Computed values

MACE-MPA-0+D3(BJ) (machine-learned potential) gives Ca1 Cl1 O1 [C2/m, monoclinic] a volume of 19.4 Å³ per atom.

DFT (r2SCAN) gives a neutral Cu vacancy defect in Cu1 I3 [P-1, triclinic] (32-atom cell) a mean outward shift of the defect site's first shell of neighbours of -0.019 Å and a largest shift of a host atom of 0.458 Å.

hybrid DFT (HSE06) predicts that neutral interstitial H in Al1 Ru4 Ti5 [P4/mmm, tetragonal] (40-atom cell) has a density of states within about 0.4 eV of the Fermi level of 0.312 states/eV per atom.

DFT (r2SCAN) gives a C atom occupying a N lattice site (site 3 of 6) in Al2 In2 N3 Sb1 [Pm, monoclinic] (1 in 12) a substitution energy of 1.71 eV.

r²SCAN+rVV10 predicts that Al1 Mg2 Na1 S4(100) surface [I-42m, tetragonal] (12.0 Å film) has a surface energy of 0.89 J/m².

DFT (PBEsol) gives MnCo4Ni4 [I4/mmm] a lowest optical phonon at the zone centre (negative if imaginary) of 174.2 cm⁻¹.

DFT (r2SCAN) gives Ge1 La4 Mg3(110) surface [P4/mmm, tetragonal] (5.6 Å film) a work function of 3.36 eV.

v2-sregTM predicts that PtNi6AgAl8 [Cmmm] has a density of states within about 0.4 eV of the Fermi level of 0.395 states/eV per atom.